SrBi2Se4 (space group Cmcm)
functional: r²SCAN+rVV10
bulk modulus: 54 GPa

cryolite-type sodium hexafluoromanganate(III)
functional: r²SCAN+U
bulk over shear modulus: 2.23
longitudinal sound speed: 5.11 km/s
transverse sound speed: 2.71 km/s
mean sound speed: 3.03 km/s
Debye temperature: 390 K
minimum lattice thermal conductivity: 1.1 W/(m K)

Y2TiRh4As3 (space group P-4m2)
functional: r2SCAN
states at the Fermi level: 0.58 per eV per atom

YRh5SnP2 (space group P4/mmm)
functional: r2SCAN
states at Fermi level with spin-orbit coupling: 0.30 per eV per atom

K2Co(SeO3)2 (space group C2/m)
functional: r²SCAN+U
bulk modulus: 60 GPa

CaFe4(PO4)4 (space group P1)
functional: r²SCAN+U
energy above hull: 74 meV/atom
density: 2.78 g/cm³

CuGaTeSe (space group Cc)
functional: r²SCAN+rVV10
bulk over shear modulus: 2.15
longitudinal sound speed: 4.23 km/s
transverse sound speed: 2.27 km/s
mean sound speed: 2.53 km/s
Debye temperature: 261 K
minimum lattice thermal conductivity: 0.58 W/(m K)

Sc5TiPd6 (space group Immm)
functional: r2SCAN
states at the Fermi level: 0.76 per eV per atom

Y4Nb2In3C3 (space group C2/c)
functional: r2SCAN
states at the Fermi level per eV per atom of its element (Y 4d): 0.47
states at the Fermi level per eV per atom of its element (Nb 4d): 0.68
states at the Fermi level per eV per atom of its element (In 5s): 0.042
states at the Fermi level per eV per atom of its element (In 5p): 0.25
states at the Fermi level per eV per atom of its element (C 2p): 0.12

Zr2RuPtSb2 (space group I-42d)
functional: r2SCAN
energy above hull: 0.0 meV/atom
cohesive energy: 5.77 eV/atom
density: 9.41 g/cm³
formation energy with spin-orbit coupling: -1.018 eV/atom

W2Rh3Ir3 (space group Pm)
functional: r2SCAN
mean Bader charge (W): 1.24 e
mean Bader charge (Rh): -0.26 e
mean Bader charge (Ir): -0.56 e

ScZr3 (space group Imm2)
functional: r2SCAN
elastic constant (C11): 153 GPa
elastic constant (C12): 52.2 GPa
elastic constant (C13): 46.6 GPa
elastic constant (C22): 153 GPa
elastic constant (C23): 51.7 GPa
elastic constant (C33): 153 GPa

Sc3Au4Ga4 (space group Immm)
functional: r2SCAN
interband ε2 (0.5 eV): 45
interband ε2 (0.75 eV): 32
interband ε2 (1 eV): 34
interband ε2 (1.25 eV): 32
interband ε2 (1.5 eV): 22
interband ε2 (2 eV): 14

C31H34Co3O6P3 (space group P1)
functional: r²SCAN+SOC
valence spin splitting: 5 meV
conduction spin splitting: 0.00 meV

Sc3Mg5 (space group Im-3m)
functional: r2SCAN
volume: 23.1 Å³ per atom

ScMgPd4Ga2 (space group R-3m)
functional: r2SCAN
states at the Fermi level: 0.34 per eV per atom